formula  system  functional  remark  BE(W 4f7/2) relative to the Fermi edge with single-line experimental calibration [eV]  W 4f7/2 core-level shift with respect to the substrate line [eV]
bare W(110) surface  surface W atom (bonded to 10 W, and to I of the adsorbate; level with the adsorbate-free surface's top heavy atom; one of 10 alike) beside reacted SiI4 (split into Si (on W) and 4 × I (on W)), adsorbed at an areal density of 0.88/nm²  PBEsol ΔSCF on r2SCAN+rVV10 geometries  its lab check passed, but had no case like this; other products may be lower  31.19  -0.20